Compound & Symmetry & System & Functional & Result \\
\hline
SrGaSi & I41md & - & DFT (r2SCAN) & (ρλ)_c 20.16 10⁻¹⁶ Ω m² \\
Zr2ZnAl3 & R-3m & - & DFT (r2SCAN) & (ρλ)_c 25.92 10⁻¹⁶ Ω m² \\
Pd5Ag & P4/mmm & - & DFT (r2SCAN) & (ρλ)_c 13.64 10⁻¹⁶ Ω m² \\
Pt2CuAl2 & P3m1 & - & DFT (r2SCAN) & (ρλ)_c 15.68 10⁻¹⁶ Ω m² \\
InSn3 & I4/mmm & - & DFT (r2SCAN) & (ρλ)_c 6.579 10⁻¹⁶ Ω m² \\
HfTa2W3 & P-3m1 & on the lattice of TiTa2W3 & DFT (PBEsol) & (ρλ)_c 6.835 10⁻¹⁶ Ω m² \\
PdIn & P6/mmm & - & DFT (PBEsol) & (ρλ)_c 6.778 10⁻¹⁶ Ω m²; energy relative to the P213 phase 38.45 meV per atom \\
La3AuGa2 & P4/mmm & - & DFT (PBEsol) & (ρλ)_c 11.50 10⁻¹⁶ Ω m²; ν (Hill average) 0.341; isotropic aggregate VP 3.345 km/s; S-wave velocity of the polycrystalline material 1.644 km/s; Debye characteristic temperature from elastic data 186.7 K \\
Ta2W2Cu & I4/mmm & - & DFT (r2SCAN) & (ρλ)_c 16.64 10⁻¹⁶ Ω m² \\
In & R-3m & - & DFT (PBEsol) & (ρλ)_c 6.759 10⁻¹⁶ Ω m² \\
Mg2Ga & P6_3/mmc & - & DFT (PBEsol) & (ρλ)_c 9.572 10⁻¹⁶ Ω m² \\
B3N2As & P3m1 & at 8 GPa & DFT (PBEsol) & (ρλ)_c 22.86 10⁻¹⁶ Ω m² \\
ScNb2Zn & P4/mmm & - & DFT (PBEsol) & (ρλ)_c 13.15 10⁻¹⁶ Ω m² \\
TaWMoN3 & R3 & - & DFT (r2SCAN) & (ρλ)_c 6.781 10⁻¹⁶ Ω m² \\
Ag2Al3 & I4/mmm & on the lattice of Ru2Al3 & DFT (PBEsol) & (ρλ)_c 8.785 10⁻¹⁶ Ω m² \\
BaAuMg2Si & I4mm & on the lattice of BaAuIn2Si & DFT (PBEsol) & (ρλ)_c 15.53 10⁻¹⁶ Ω m² \\